When ZrTiN2O (C2/m) is calculated with r2SCAN meta-GGA, the lowest optical phonon frequency at Γ (imaginary shown as negative) is 148.2 cm-1.
When MgZnTe2 (I-42d) (+0.5% biaxial strain in the (110) plane) is calculated with r2SCAN meta-GGA, the lowest optical phonon frequency at Γ (imaginary shown as negative) is 57.85 cm-1.
When Cs2AuAs (Cmcm) (at 2 GPa) is calculated with GGA-PBEsol, the lowest optical phonon frequency at Γ (imaginary shown as negative) is 41.78 cm-1.
When Li5Ni (P-62m) (in the Li5Pd lattice) is calculated with r2SCAN meta-GGA, the lowest optical phonon frequency at Γ (imaginary shown as negative) is 109.9 cm-1.